DFT results

According to r²SCAN+rVV10, EtOH adsorbed on a free monolayer of WS2 (molecular adsorption, coverage 0.72 nm⁻²) has a d_min(H_ads···S_surf), nonbonded of 2.94 angstrom.
According to r²SCAN-D4/SMD//B3LYP-D4 with 12 explicit outer waters, the ligand substitution [Ni(H2O)6]²⁺ + C6H5O⁻ ⇄ [Ni(C6H5O)(H2O)5]⁺ + H2O in aqueous medium (ligand, in any protonation state: phenolate) (remark: the same calculation in ωB97M-V/SMD missed its lab check; the method's mean absolute error on like measurements is 1.9 log units) has a log₁₀ K_bind (25 °C) of 4.7.